{"formula": "Hf3ZnN", "sg": "Cmcm", "xc": "HSE", "calculated band gap [eV]": 0.00}
{"formula": "Au2ZnSiO4", "sg": "Pc, no. 7", "xc": "r²SCAN", "volume [Å³/atom]": 14.1}
{"formula": "Zr3BSe3", "sg": "P21/m", "xc": "r²SCAN", "density [g/cm³]": 5.95, "energy above competing phases [meV/atom]": 65, "cohesive energy [eV/atom]": 5.80, "states at Fermi level [per eV per atom]": 0.25}
{"formula": "α-V2Pb3O8 (001) surface", "xc": "r²SCAN", "surface energy [J/m2]": 0.19}